| compound | system | functional | remark | adsorption energy before reaction (negative if bound) [eV] | E_rxn (separated products vs. separated reactants) [eV] | reaction energy from separated reactants to adsorbed products, before desorption [eV] | E_des of the gaseous product [eV] |
|---|---|---|---|---|---|---|---|
| Si(100)-(2×1), with one H on each dimer atom | reaction Si-H* + Ti(NMe2)4 → Si-Ti(NMe2)3* + HNMe2 (ligand exchange on a hydrogen-ended surface), 1.18 nm² cell | rev-vdW-DF2//r2SCAN+rVV10 | not checked against measurements | -0.61 | -0.08 | -0.25 | 0.17 |